First-principles data

We ran r2SCAN on NaCa2ReN4 (Pmn21) and found that its ΔE_f is -0.93 eV/atom.
When CsNi2F6 (Fd-3m) is calculated with r2SCAN+U, the reflectance (λ = 450 nm) is 4 %, the reflectance (λ = 550 nm) is 3 %, the reflectance (λ = 633 nm) is 1 % and the reflectance (λ = 650 nm) is 1 %.